formula & space group & case & functional & result \\
\hline
Ag$_6$InSn & No. 123 & +2% (100) biaxial strain & DFT-PBE & length of lattice vector c 8.698 Å; density 9.444 g/cc; mean nearest-neighbour (NN) spacing 2.980 Å; shortest In nearest-neighbour distance 2.977 Å; d$_{max}$ from In to its first coordination shell 3.054 Å; strain along the (100) plane normal -3.119 % \\
Mg$_7$V & No. 139 & -1.2% (110) biaxial strain & DFT-PBE & strain along the (110) plane normal 1.630 % \\